First-principles data

| Compound | Space group | Functional | High-frequency dielectric constant | Lowest optical phonon frequency at Γ [cm^-1] | Maximum phonon frequency ω_max at Γ (with NAC) [cm^-1] |
|---|---|---|---|---|---|
| K2Cd2O3 | P21/c, no. 14 | r²SCAN | 4.18 | 24 | 587 |